Calculated properties

wurtzite ZnTe in P63mc | PBEsol | Hill shear modulus 23.69 GPa | VRH Young's modulus 61.41 GPa | stiffness matrix element C11 84.51 GPa | stiffness matrix element C12 37.48 GPa | stiffness matrix element C13 27.23 GPa; vs experiment: ZnTe (F-43m): shear modulus = 23.5 GPa, Young's modulus = 61.1 GPa
Au4NiAgSn6 in P3m1 | PET-OMat-S (machine-learned potential) | Hill shear modulus 20.06 GPa | VRH Young's modulus 54.94 GPa | stiffness matrix element C11 87.63 GPa | stiffness matrix element C12 62.35 GPa | stiffness matrix element C13 52.55 GPa | stiffness matrix element C33 124.1 GPa
ordered CdSe₀.₅Te₀.₅ in R3m | PBEsol | Hill shear modulus 14.75 GPa | VRH Young's modulus 39.98 GPa | energy difference ΔE with respect to the P3m1 phase -2.88 meV per atom
AlScBi₂O₆ in P4/mmm | MACE-MPA-0 (machine-learned potential) | Hill shear modulus 86.76 GPa | VRH Young's modulus 220.7 GPa | stiffness matrix element C11 283.3 GPa | stiffness matrix element C12 100.2 GPa | stiffness matrix element C13 100.7 GPa | stiffness matrix element C33 281.9 GPa
ordered Mg₀.₅Cd₀.₅Ag in Fm3̄m | MACE-MPA-0 (machine-learned potential) | Hill shear modulus 16.36 GPa | VRH Young's modulus 45.24 GPa | stiffness matrix element C11 67.65 GPa | stiffness matrix element C12 62.45 GPa | stiffness matrix element C44 42.87 GPa | Poisson's ratio (Voigt–Reuss–Hill average) 0.383
wurtzite CdTe | Stillinger-Weber (force field) | Hill shear modulus 19.94 GPa | VRH Young's modulus 51.76 GPa | stiffness matrix element C11 70.60 GPa | stiffness matrix element C12 30.36 GPa | stiffness matrix element C13 26.98 GPa | stiffness matrix element C33 73.95 GPa; vs experiment: CdTe (F-43m): shear modulus = 14.2 GPa; CdTe (zincblende, F-43m): Young's modulus = 37 GPa
Nb2Cd3Sb4 in P-43m | MACE-MPA-0 (machine-learned potential) | Hill shear modulus 15.70 GPa | VRH Young's modulus 43.14 GPa | stiffness matrix element C11 73.61 GPa | stiffness matrix element C12 48.82 GPa | stiffness matrix element C44 18.38 GPa | Poisson's ratio (Voigt–Reuss–Hill average) 0.374
AlAg₃Co₂ in P2/m | PET-OMat-S (machine-learned potential) | Hill shear modulus 32.81 GPa | VRH Young's modulus 89.33 GPa | Poisson's ratio (Voigt–Reuss–Hill average) 0.361 | v_L (polycrystal) 4.160 km/s | polycrystalline shear wave velocity 1.939 km/s | Debye temperature (elastic) 264.4 K